| compound | symmetry | case | method | result |
|---|---|---|---|---|
| monoclinic PbB2SeS3 | C2 | - | r²SCAN | directional harmonic mean hole mass ⟨1/m_h*⟩⁻¹ 0.507 m0; highest Γ-point phonon frequency of the simulation cell 764.8 cm-1; PbB2Se4–PbB2S4 mixing energy (I422 endmembers as reference) 3.730 meV per atom |
| monoclinic BiSbV2O8 | P2 | +4.5% biaxial strain in the (100) plane, other dimensions held | BEEF-vdW | E_strained − E_unstrained 8.385 meV per atom; mean in-plane normal stress in the tension-positive convention 1.855 GPa |
| tetragonal Hf-Pd-In compound HfPdIn2 | P4/mmm | - | PET-MAD-S 1.6 (machine-learned potential) | formation energy per atom -0.4 eV per atom |
| trigonal ordered GaSb0.75As0.25 | P3m1 | - | DFT-LDA | mean atomic volume 26 Å³/atom |